crystal	symmetry	system	theory	remark	result	experimental value
orthorhombic ZrAg2Rb2Se4	C222	-	PET-MAD-S 1.6 (machine-learned potential)	-	lowest ω_opt(Γ) (< 0 if imaginary) 30.87 1/cm	-
orthorhombic AuCoFeV	Pmmm	-	PBEsol+DMFT	-	maximum long-time d-shell magnetic moment in the paramagnetic phase 0.872 μ_B; max. instantaneous d moment 2.014 μ_B; quasiparticle mass enhancement 2.002	-
tetragonal GaAgS2	-	+3.6% biaxial strain in the (100) plane, other dimensions held	HSE06	-	onset of the high-absorption region (α ≥ 10/μm) 3.329 eV; reflectance (589 nm) 20.48 %; index of refraction at 589 nm 2.653; optical constant k at λ = 589 nm 0.027; index of refraction at 193 nm 2.505; optical constant k at λ = 193 nm 1.369	unstrained GaAgS2 (chalcopyrite, I-42d): refractive index = 2.32
trigonal Mg2SiS4	P-3m1	-	TPSSh	-	computed minimum direct band gap 3.245 eV; 50th-percentile optical transition energy 8.047 eV	-
SrCuTeO6	P-31c	+0.8% biaxial strain in the (0001) plane	r2SCAN	-	ε_zz (z normal to the (0001) plane) -0.708 %	-
Ba3V2O8	R-3m	+0.5% uniaxial strain along [1-100]	r2SCAN	-	onset of the high-absorption region (α ≥ 10/μm) 4.343 eV; reflectance (589 nm) 12.89 %; index of refraction at 589 nm 2.120; optical constant k at λ = 589 nm 0.000; index of refraction at 193 nm 2.136; optical constant k at λ = 193 nm 0.924	-
orthorhombic Ba3SiSe	Imma	-	SG4	-	G_H 8.40 GPa; Hill-averaged Young's modulus 22.75 GPa; Voigt-Reuss-Hill Poisson ratio ν_VRH 0.354; polycrystalline P-wave velocity 2.990 km s⁻¹; transverse acoustic velocity v_T in polycrystalline form 1.423 km s⁻¹	-
tetragonal AgH4WNS4	I-4	-	LDA	-	volume 15 Å3/atom	-
Rb2K2AgAuP2	Pm	+1.5% biaxial strain in the (010) plane	PBEsol	-	E_strain 1.772 meV per atom; mean in-plane stress (negative in compression) 0.661 GPa	-
TiCu2Ga5	I4/mmm	-1% biaxial strain in the (001) plane	r2SCAN	-	ε_zz (z normal to the (001) plane) 1.069 %	-
rhombohedral BiIn5Au6	R32	+4.5% uniaxial strain along [1-100]	r2SCAN+SOC	-	mean density of states in a window of roughly ±0.4 eV centred on E_F 0.364 states/eV per atom	-
orthorhombic CoRh4Mo3	Cmm2	-	PBEsol	-	computed energy gap 0.0 eV	-
rhombohedral ErKO2	R-3m	-0.8% uniaxial strain along [0001]	PBEsol	doubtful: the run may have ended in a false, metastable or unconverged electronic or spin state	mean density of states in a window of roughly ±0.2 eV centred on E_F 1.730 states/eV per atom; mean Fermi velocity ⟨v_F⟩ 0.265 10⁵ m/s; spin polarization near E_F -100 %	-
orthorhombic NiCo2FeMn	Fmm2	+2.4% biaxial strain in the (001) plane	vdW-DF2	-	mean density of states in a window of roughly ±0.2 eV centred on E_F 1.534 states/eV per atom; spin polarization near E_F -19.71 %; maximum local spin moment 2.104 μ_B	-
Heusler NbCo2Al	Fm-3m	-	r2SCAN	-	volume 13 Å3/atom	-
rhombohedral Zn3Mg2SSe4	R3m	-	r2SCAN	-	harmonic average of the effective mass of holes over crystal directions 0.435 mₑ	-
monoclinic VWMo2Se5Te3	Pm	at 6 GPa	rev-vdW-DF2	-	volume 20 Å3/atom	-
Ta3Rh5	Cmmm	+1.2% biaxial strain in the (010) plane	mBEEF	-	mean density of states in a window of roughly ±0.2 eV centred on E_F 0.749 states/eV per atom	-
tetragonal MnTiSb	P4/nmm	-	LDA	doubtful: it includes the strain energy of another functional's geometry	ΔE_f -0.4 eV atom⁻¹	-
ScHOSe	Cmc21	-	rev-vdW-DF2	-	ΔE_f -1.9 eV atom⁻¹	-
rhombohedral Zr2Hf2C3O	R-3m	-	MACE-MPA-0 (machine-learned potential)	-	G_H 145.3 GPa; Hill-averaged Young's modulus 367.3 GPa; stiffness matrix element C11 479.6 GPa; stiffness matrix element C12 164.3 GPa; stiffness matrix element C13 157.1 GPa; stiffness matrix element C33 417.4 GPa	-
tetragonal Ir3Ca2As4	P4mm	-1.5% uniaxial strain along [001]	PBEsol	-	volume 19 Å3/atom	-
CoAl7	Fm-3m	-	PBEsol	-	mean density of states in a window of roughly ±0.2 eV centred on E_F 0.494 states/eV per atom	-
triclinic C12H16NiO2S8	P-1	at 4 GPa	GW (G₀W₀@PBEsol)	-	computed energy gap 1.4 eV	-